First-principles data

Al₂AuZn₃ (R3̄m, no. 166) was studied in MACE-MPA-0 (machine-learned potential), where its lowest ω_opt(Γ) (< 0 if imaginary) equals -71.40 cm⁻¹.

In2PBi (R3m) was studied in DFT (r2SCAN), where its lowest ω_opt(Γ) (< 0 if imaginary) equals 20.42 cm⁻¹.

Within DFT (r2SCAN), GaScGe₂O₇ (C2, no. 5) is found to have a lowest ω_opt(Γ) (< 0 if imaginary) of 48.35 cm⁻¹, a mean clamped-ion dielectric constant of 3.624 and an orientationally averaged refractive index in the long-wavelength limit of 1.904.

Within DFT (PBEsol), CdNiC₂O₆ (R3̄, no. 148) ((0001) biaxial strain, ε = +1%) is found to have a lowest ω_opt(Γ) (< 0 if imaginary) of 137.3 cm⁻¹.

Within DFT (PBEsol), Sr2MgTeO6 (C2/m) is found to have a lowest ω_opt(Γ) (< 0 if imaginary) of 53.14 cm⁻¹.

inverse spinel Mg2SnO4 (Imma) was studied in DFT (r2SCAN), where its lowest ω_opt(Γ) (< 0 if imaginary) equals 122.8 cm⁻¹, its lattice thermal conductivity at room temperature, averaged over x, y and z equals 23.89 W m-1 K-1 and its orientation-averaged phonon thermal conductivity at room temperature for isotopically pure material equals 24.86 W m-1 K-1.

NiAg₃ (Pmmm, no. 47) was studied in MACE-MPA-0 (machine-learned potential) (remark: doubtful: it relaxed to a cell whose proportions differ from the given one's by over 8%), where its lowest ω_opt(Γ) (< 0 if imaginary) equals 75.91 cm⁻¹.

Within DFT (PBEsol), HgZnSn₂Sb₄ (I4̄, no. 82) (shear strain of +4.5% between the [110] and [001] directions) is found to have a lowest ω_opt(Γ) (< 0 if imaginary) of 30.09 cm⁻¹.

Cu₂InGaTe₄ (I4̄, no. 82) ((110) biaxial strain, ε = +2.25%) was studied in DFT (r2SCAN), where its lowest ω_opt(Γ) (< 0 if imaginary) equals 56.24 cm⁻¹.

Within optB86b-vdW, zinc-blende CdSe (F-43m) (+3% uniaxial strain along [110]) is found to have a lowest ω_opt(Γ) (< 0 if imaginary) of 158.0 cm⁻¹.

Cd5ZnS4Te2 (P3m1) was studied in Stillinger-Weber (force field), where its lowest ω_opt(Γ) (< 0 if imaginary) equals 33.99 cm⁻¹.

Within PBEsol+SOC, Y2Ge2O7 (C2/m) (+2% biaxial strain in the (001) plane) is found to have a lowest ω_opt(Γ) (< 0 if imaginary) of -35.12 cm⁻¹.

Within DFT (PBEsol), titanium diselenide (Fd3̄m, no. 227) (keeping the TiS₂ lattice) is found to have a lowest ω_opt(Γ) (< 0 if imaginary) of 104.4 cm⁻¹.

Within DFT (PBEsol), Zr₄InSnN₂ (P6̄m2, no. 187) is found to have a lowest ω_opt(Γ) (< 0 if imaginary) of 66.43 cm⁻¹, a phonon-limited basal-plane resistivity at room temperature of 19.22 uOhm cm, an e-ph resistivity at room temperature (I ∥ c) of 63.17 uOhm cm, an EPC constant λ of 0.407 and an electron MFP at room temperature of 6.971 nm.

AgGa2AsS2 (I-4m2) (at 1 GPa) was studied in DFT (PBEsol), where its lowest ω_opt(Γ) (< 0 if imaginary) equals 40.71 cm⁻¹.

CdHfO3 (R-3) (+2.4% biaxial strain in the (10-10) plane) was studied in DFT (r2SCAN), where its lowest ω_opt(Γ) (< 0 if imaginary) equals 96.02 cm⁻¹.

VFe₂ZnN (P4/mmm, no. 123) was studied in DFT (r2SCAN) (remark: not the ground state), where its lowest ω_opt(Γ) (< 0 if imaginary) equals 138.8 cm⁻¹.

Be₂ZnHgS₄ (P4̄2m, no. 111) ((001) biaxial strain, ε = -0.5%) was studied in PET-OMAD-S (machine-learned potential), where its lowest ω_opt(Γ) (< 0 if imaginary) equals 67.97 cm⁻¹.

Within hybrid DFT (HSE06), Ti₄IrAg (P4/mmm, no. 123) is found to have a lowest ω_opt(Γ) (< 0 if imaginary) of 86.61 cm⁻¹.

PtLiAgSb (F4̄3m, no. 216) was studied in hybrid DFT (HSE06), where its lowest ω_opt(Γ) (< 0 if imaginary) equals 99.06 cm⁻¹.

NaLaIn₂Cl₆ (R3, no. 146) was studied in DFT (r2SCAN), where its lowest ω_opt(Γ) (< 0 if imaginary) equals 30.72 cm⁻¹, its mean clamped-ion dielectric constant equals 3.260, its orientationally averaged refractive index in the long-wavelength limit equals 1.806 and its Δn (ne − no) equals -0.013.

IrPd₂NiGe₂ (P4̄m2, no. 115) was studied in DFT (PBEsol), where its lowest ω_opt(Γ) (< 0 if imaginary) equals 79.22 cm⁻¹, its phonon-limited basal-plane resistivity at room temperature equals 19.06 uOhm cm, its e-ph resistivity at room temperature (I ∥ c) equals 25.78 uOhm cm, its EPC constant λ equals 0.293 and its electron MFP at room temperature equals 8.325 nm.

SrTeF₆ (C2/m, no. 12) was studied in PET-MAD-S 1.6 (machine-learned potential), where its lowest ω_opt(Γ) (< 0 if imaginary) equals -63.55 cm⁻¹.

Within DFT (r2SCAN), SrAg₂PbS₄ (I4̄2m, no. 121) is found to have a lowest ω_opt(Γ) (< 0 if imaginary) of 59.54 cm⁻¹.

Within DFT (r2SCAN), ordered Ge₀.₁Si₀.₉ (R3m, no. 160) is found to have a lowest ω_opt(Γ) (< 0 if imaginary) of 74.57 cm⁻¹.

Mo₂CoB₂ (Immm, no. 71) was studied in DFT (PBEsol), where its lowest ω_opt(Γ) (< 0 if imaginary) equals 224.8 cm⁻¹.

KTl₂InBr₄ (P2/m, no. 10) (-2.4% equibiaxial strain in (100), other strain components zero) was studied in DFT (PBEsol), where its lowest ω_opt(Γ) (< 0 if imaginary) equals 13.82 cm⁻¹, its mean clamped-ion dielectric constant equals 5.224 and its orientationally averaged refractive index in the long-wavelength limit equals 2.286.

Ag₂CS₃ (P2₁/m, no. 11) was studied in rVV10, where its lowest ω_opt(Γ) (< 0 if imaginary) equals 14.10 cm⁻¹.

Within hybrid DFT (HSE06), Ca4PI5 (C2/m) is found to have a lowest ω_opt(Γ) (< 0 if imaginary) of 38.49 cm⁻¹.

HfMoNb₂Ge₂ (I4mm, no. 107) was studied in PET-MAD-S 1.6 (machine-learned potential), where its lowest ω_opt(Γ) (< 0 if imaginary) equals 83.16 cm⁻¹.

SrPbTi₂SnO₈ (Cm, no. 8) was studied in DFT (r2SCAN), where its lowest ω_opt(Γ) (< 0 if imaginary) equals 63.59 cm⁻¹.

HfPdAl2 (P4/mmm) was studied in DFT (PBEsol), where its lowest ω_opt(Γ) (< 0 if imaginary) equals 113.6 cm⁻¹, its phonon-limited basal-plane resistivity at room temperature equals 12.73 uOhm cm, its e-ph resistivity at room temperature (I ∥ c) equals 14.67 uOhm cm, its EPC constant λ equals 0.317 and its electron MFP at room temperature equals 9.543 nm.